Q: What does r²SCAN+rVV10 give for FeBi [P-1]?
A: The E_form is 0.07 eV/atom.

Q: What does DFT-HSE06 give for Si2O3Se [Ima2]?
A: The computed direct gap Eg^dir is 5.20 eV.

Task: estimate the r²SCAN+U+rVV10 result for MnF3 [I4_1/a].
Answer: magnetic moment per atom 1.00 μ_B/atom

Task: estimate the PET-OMat, harmonic, on a structure that the potential relaxed and DFT didn't result for SrNb [P-3m1].
Answer: lowest zone-center optical phonon frequency (MLIP, imaginary shown as negative) 2 cm^-1, highest Γ-point phonon frequency without LO-TO splitting (machine-learning potential) 233 cm^-1, lowest cell-doubling zone-boundary phonon frequency (MLIP, imaginary modes shown as negative) 1 cm^-1, largest imaginary phonon frequency from a machine-learning potential (given as negative, 0 if none) 0 cm^-1, MLIP maximum phonon frequency 233 cm^-1 and MLIP-predicted mean phonon wavenumber 106 cm^-1

Task: estimate the DFT-r2SCAN result for Zn3GaN3 [P212121].
Answer: magnetic moment per atom 0.00 μ_B/atom

Q: What does r²SCAN+U give for MgFe3O4 [P2/m]?
A: The magnetic moment per atom is 0.00 μ_B/atom.

Task: estimate the r²SCAN+rVV10 result for ScVMoO7 [Pnma].
Answer: magnetic moment per atom 0.00 μ_B/atom

Task: estimate the r²SCAN+rVV10 result for ScGa2CrSe6 [Cm].
Answer: average volume per atom 22.9 Å3/atom